First-principles data

| Formula | Space group | System | Functional | Result |
|---|---|---|---|---|
| TiVO4 | I-4m2 | at p = 12 GPa | MACE-MPA-0 (machine-learned potential) | mean atomic volume 11 A^3/atom |
| Mn5PtNi4 | P4/mmm | - | r2SCAN meta-GGA | computed band gap 0.0 eV |